Simulation summary

Calculations on electrons in BaTi6O13 [P-1] with r2SCAN+SOC (remark: The electrons are so heavy that they may hop rather than move in bands, which the calculation assumes) yield a maximum power factor divided by relaxation time at 600 K of 11 ×10¹⁰ W/(m K² s) and a maximum power factor divided by relaxation time at 900 K of 11 ×10¹⁰ W/(m K² s).
With HSE06+SOC, we obtain for mobile electrons in laurionite-type Ba(OH)Cl a maximum power factor divided by relaxation time at room temperature of 4.0 ×10¹⁰ W/(m K² s), a maximum power factor divided by relaxation time at 600 K of 16 ×10¹⁰ W/(m K² s) and a maximum power factor divided by relaxation time at 900 K of 33 ×10¹⁰ W/(m K² s).
With HSE06+SOC, we obtain for p-type transport in Sb2Se2S [R-3m, #166] a maximum power factor divided by relaxation time at 900 K of 82 ×10¹⁰ W/(m K² s).
With r2SCAN+SOC, we obtain for p-type transport in HfB2O5 [P21/c, #14] a maximum power factor divided by relaxation time at room temperature of 15 ×10¹⁰ W/(m K² s), a maximum power factor divided by relaxation time at 600 K of 19 ×10¹⁰ W/(m K² s) and a maximum power factor divided by relaxation time at 900 K of 19 ×10¹⁰ W/(m K² s).
With HSE06+SOC, we obtain for mobile electrons in Pb4TiO6 [Cc, #9] a maximum power factor divided by relaxation time at 900 K of 19 ×10¹⁰ W/(m K² s).
Calculations on p-type transport in Sn2As2Te5 [P-3m1, #164] with r2SCAN+SOC (remark: The undoped crystal's own electrons and holes change the coefficient by 10 μV/K or more up to 10¹⁹ per cm³ at 300 K, up to 10²⁰ at 600 K and up to 10²⁰ at 900 K, and the second set's often at heavier doping and lower temperature too. Those values hang on the gap, and on giving electrons and holes the same relaxation time. r2SCAN usually makes a gap too narrow) yield a maximum power factor divided by relaxation time at 900 K of 68 ×10¹⁰ W/(m K² s).
Calculations on mobile electrons in LaB3O6 [C2/c, #15] with HSE06+SOC yield a maximum power factor divided by relaxation time at room temperature of 14 ×10¹⁰ W/(m K² s), a maximum power factor divided by relaxation time at 600 K of 22 ×10¹⁰ W/(m K² s) and a maximum power factor divided by relaxation time at 900 K of 23 ×10¹⁰ W/(m K² s).
Calculations on holes in Cu2CdGeSe2S2 [Fmm2] with HSE06+SOC yield a maximum power factor divided by relaxation time at room temperature of 13 ×10¹⁰ W/(m K² s), a maximum power factor divided by relaxation time at 600 K of 44 ×10¹⁰ W/(m K² s) and a maximum power factor divided by relaxation time at 900 K of 75 ×10¹⁰ W/(m K² s).
Calculations on mobile electrons in Au3SnP7 [P21/m, #11] with r2SCAN+SOC (remark: The undoped crystal's own electrons and holes change the coefficient by 10 μV/K or more up to 10¹⁸ per cm³ at 300 K, up to 10¹⁹ at 600 K and up to 10²⁰ at 900 K, and the second set's often at heavier doping and lower temperature too. Those values hang on the gap, and on giving electrons and holes the same relaxation time. r2SCAN usually makes a gap too narrow. HSE06 gives these bands a gap of 0.47 eV) yield a peak thermoelectric power factor per relaxation time at 900 K for a thermopower magnitude of 100 μV/K or more of 32 ×10¹⁰ W/(m K² s).
With HSE06+SOC, we obtain for p-type transport in rhombohedral SrUO4 a maximum power factor divided by relaxation time at room temperature of 27 ×10¹⁰ W/(m K² s), a maximum power factor divided by relaxation time at 600 K of 38 ×10¹⁰ W/(m K² s) and a maximum power factor divided by relaxation time at 900 K of 43 ×10¹⁰ W/(m K² s).
With HSE06+SOC, we obtain for mobile electrons in Ge2TeSe [R-3m, #166] a peak thermoelectric power factor per relaxation time at room temperature for a thermopower magnitude of 100 μV/K or more of 67 ×10¹⁰ W/(m K² s).
Calculations on mobile electrons in KAs4O6(N3) [P6/mmm, #191] with HSE06+SOC yield a maximum power factor divided by relaxation time at room temperature of 5.0 ×10¹⁰ W/(m K² s).
Calculations on holes in LiB6C [Amm2] with HSE06+SOC yield a peak thermoelectric power factor per relaxation time at room temperature for a thermopower magnitude of 100 μV/K or more of 2.9 ×10¹⁰ W/(m K² s).
Calculations on holes in 6H-CdI2 [P3m1] with r2SCAN+SOC yield a maximum power factor divided by relaxation time at room temperature of 11 ×10¹⁰ W/(m K² s), a maximum power factor divided by relaxation time at 600 K of 27 ×10¹⁰ W/(m K² s) and a maximum power factor divided by relaxation time at 900 K of 39 ×10¹⁰ W/(m K² s).
Calculations on mobile electrons in Pb2ZrTiO6 [I4mm, #107] with HSE06+SOC yield a peak thermoelectric power factor per relaxation time at room temperature for a thermopower magnitude of 100 μV/K or more of 2.4 ×10¹⁰ W/(m K² s) and a peak thermoelectric power factor per relaxation time at 600 K for a thermopower magnitude of 100 μV/K or more of 7.6 ×10¹⁰ W/(m K² s).
Calculations on mobile electrons in BaAl2Se4 [Cccm, #66] with r2SCAN+SOC yield a maximum power factor divided by relaxation time at 600 K of 16 ×10¹⁰ W/(m K² s) and a maximum power factor divided by relaxation time at 900 K of 26 ×10¹⁰ W/(m K² s).
Calculations on holes in BaCa2In6O12 [P-6] with HSE06+SOC yield a maximum power factor divided by relaxation time at room temperature of 16 ×10¹⁰ W/(m K² s) and a maximum power factor divided by relaxation time at 600 K of 20 ×10¹⁰ W/(m K² s).
Calculations on mobile electrons in Cs3Ta(O2)4 [I-42m, #121] with HSE06+SOC yield a maximum power factor divided by relaxation time at room temperature of 11 ×10¹⁰ W/(m K² s), a maximum power factor divided by relaxation time at 600 K of 25 ×10¹⁰ W/(m K² s) and a maximum power factor divided by relaxation time at 900 K of 31 ×10¹⁰ W/(m K² s).
With r2SCAN+SOC, we obtain for holes in Sr3Ta2O8 [C2/c] (remark: The holes are so heavy that they may hop rather than move in bands, which the calculation assumes) a maximum power factor divided by relaxation time at 600 K of 6.7 ×10¹⁰ W/(m K² s) and a maximum power factor divided by relaxation time at 900 K of 6.7 ×10¹⁰ W/(m K² s).
Calculations on electrons in Bi2W2O9 [Pbcn] with r2SCAN+SOC yield a maximum power factor divided by relaxation time at room temperature of 8.3 ×10¹⁰ W/(m K² s), a maximum power factor divided by relaxation time at 600 K of 16 ×10¹⁰ W/(m K² s) and a maximum power factor divided by relaxation time at 900 K of 26 ×10¹⁰ W/(m K² s).
Calculations on mobile electrons in SrZr4(AsO4)6 [R-3, #148] with HSE06+SOC yield a maximum power factor divided by relaxation time at room temperature of 7.1 ×10¹⁰ W/(m K² s), a maximum power factor divided by relaxation time at 600 K of 9.0 ×10¹⁰ W/(m K² s) and a maximum power factor divided by relaxation time at 900 K of 11 ×10¹⁰ W/(m K² s).
Calculations on p-type transport in Ge7Si25 [P1, #1] with r2SCAN+SOC (remark: The undoped crystal's own electrons and holes change the coefficient by 10 μV/K or more up to 10¹⁹ per cm³ at 900 K, and the second set's often at heavier doping and lower temperature too. Those values hang on the gap, and on giving electrons and holes the same relaxation time. r2SCAN usually makes a gap too narrow. HSE06 gives these bands a gap of 1.04 eV) yield a peak thermoelectric power factor per relaxation time at room temperature for a thermopower magnitude of 100 μV/K or more of 13 ×10¹⁰ W/(m K² s).
With r2SCAN+SOC, we obtain for mobile electrons in K2B2S7 [C2/c, #15] a maximum power factor divided by relaxation time at 900 K of 42 ×10¹⁰ W/(m K² s).
With HSE06+SOC, we obtain for p-type transport in SbN2F5 [Immm, #71] (remark: The holes are so heavy that they may hop rather than move in bands, which the calculation assumes) a maximum power factor divided by relaxation time at room temperature of 15 ×10¹⁰ W/(m K² s), a maximum power factor divided by relaxation time at 600 K of 12 ×10¹⁰ W/(m K² s) and a maximum power factor divided by relaxation time at 900 K of 9.8 ×10¹⁰ W/(m K² s).
With HSE06+SOC, we obtain for mobile electrons in tetradymite-type Sb2Te2Se a maximum power factor divided by relaxation time at room temperature of 3.7 ×10¹⁰ W/(m K² s), a maximum power factor divided by relaxation time at 600 K of 21 ×10¹⁰ W/(m K² s) and a maximum power factor divided by relaxation time at 900 K of 50 ×10¹⁰ W/(m K² s).
Calculations on holes in Ca4GeN4 [P21/c] with r2SCAN+SOC yield a maximum power factor divided by relaxation time at room temperature of 7.1 ×10¹⁰ W/(m K² s), a maximum power factor divided by relaxation time at 600 K of 9.6 ×10¹⁰ W/(m K² s) and a maximum power factor divided by relaxation time at 900 K of 10 ×10¹⁰ W/(m K² s).
Calculations on mobile electrons in TlHgAsS3 [Cmce, #64] with r2SCAN+SOC yield a peak thermoelectric power factor per relaxation time at 600 K for a thermopower magnitude of 100 μV/K or more of 25 ×10¹⁰ W/(m K² s).
Calculations on electrons in fibrous red P [P-1] with HSE06+SOC yield a maximum power factor divided by relaxation time at 600 K of 24 ×10¹⁰ W/(m K² s) and a maximum power factor divided by relaxation time at 900 K of 28 ×10¹⁰ W/(m K² s).
With r2SCAN+SOC, we obtain for p-type transport in Sn3As2Te2S4 [R-3m, #166] (remark: The undoped crystal's own electrons and holes change the coefficient by 10 μV/K or more up to 10¹⁸ per cm³ at 300 K, up to 10¹⁹ at 600 K and up to 10²⁰ at 900 K, and the second set's often at heavier doping and lower temperature too. Those values hang on the gap, and on giving electrons and holes the same relaxation time. r2SCAN usually makes a gap too narrow. HSE06 gives these bands a gap of 0.18 eV) a maximum power factor divided by relaxation time at room temperature of 16 ×10¹⁰ W/(m K² s), a maximum power factor divided by relaxation time at 600 K of 42 ×10¹⁰ W/(m K² s) and a maximum power factor divided by relaxation time at 900 K of 57 ×10¹⁰ W/(m K² s).
With r2SCAN+SOC, we obtain for mobile electrons in Bi4Te3Se3 [Cm, #8] (remark: The undoped crystal's own electrons and holes change the coefficient by 10 μV/K or more up to 10¹⁸ per cm³ at 300 K, up to 10¹⁹ at 600 K and up to 10²⁰ at 900 K, and the second set's often at heavier doping and lower temperature too. Those values hang on the gap, and on giving electrons and holes the same relaxation time. r2SCAN usually makes a gap too narrow. HSE06 gives these bands a gap of 0.21 eV) a maximum power factor divided by relaxation time at 900 K of 19 ×10¹⁰ W/(m K² s).
With HSE06+SOC, we obtain for p-type transport in Ca4Mg4Fe3H22 [P-43m, #215] (remark: The holes are so heavy that they may hop rather than move in bands, which the calculation assumes) a maximum power factor divided by relaxation time at room temperature of 6.8 ×10¹⁰ W/(m K² s), a maximum power factor divided by relaxation time at 600 K of 7.5 ×10¹⁰ W/(m K² s) and a maximum power factor divided by relaxation time at 900 K of 8.7 ×10¹⁰ W/(m K² s).
Calculations on p-type transport in In2TeSe [P-6m2, #187] with r2SCAN+SOC (remark: The undoped crystal's own electrons and holes change the coefficient by 10 μV/K or more up to 10¹⁸ per cm³ at 600 K and up to 10¹⁹ at 900 K, and the second set's often at heavier doping and lower temperature too. Those values, of which some even have their sign reversed, hang on the gap, and on giving electrons and holes the same relaxation time. r2SCAN usually makes a gap too narrow. HSE06 gives these bands a gap of 0.59 eV) yield a maximum power factor divided by relaxation time at 900 K of 15 ×10¹⁰ W/(m K² s).